DFT results

La2AlSi (P21/m) by r²SCAN → mean Bader atomic volume of lanthanum 26.8 Å^3, mean Bader atomic volume of aluminum 24.5 Å^3, mean Bader atomic volume of silicon 33.3 Å^3
La5V3O7S6 (Pmmn) by r²SCAN → mean Bader atomic volume of lanthanum 18.3 Å^3, mean Bader atomic volume of vanadium 8.7 Å^3, mean Bader atomic volume of oxygen 12.4 Å^3, mean Bader atomic volume of sulfur 24.4 Å^3